Simulation summary

Crystal & Space group & Case & Functional & Remark & Energy released on relaxing charge state 0 from the equilibrium geometry of charge state -1 to its own [eV] & Huang–Rhys factor in charge state 0, starting from the geometry of charge state -1 & Effective phonon energy at charge 0, 0/-1 configuration coordinate [meV] & Energy released on relaxing charge state -1 from the equilibrium geometry of charge state 0 to its own [eV] & Huang–Rhys factor in charge state -1, starting from the geometry of charge state 0 & Effective phonon energy at charge -1, 0/-1 configuration coordinate [meV] \\
\hline
bixbyite In$_2$O$_3$ & Ia$\bar{3}$, no. 206 & hydrogen–oxygen defect pair (H$_\text{i}$–O$_\text{i}$), total magnetic moment 1 μB for q = 0 and 0 μB for q = -1 & HISS & one charge is never the lowest (negative U); such values missed their lab check & 1.40 & 54 & 23 & 1.53 & 53 & 26 \\